According to r2SCAN+rVV10, ZnEt2 adsorbed on bare WC(0001), ending in W (adsorbed as the whole molecule, 1.14 per square nanometre) (remark: at best metastable, as a reacted form is lower in r2SCAN+rVV10) has a shortest bond from adsorbate Zn to surface W of 2.57 Å, a shortest bond from adsorbate C to surface W of 2.77 Å, a largest change in Zn-C bond length on adsorption of 0.072 Å and a largest change in C-C bond length on adsorption of -0.012 Å.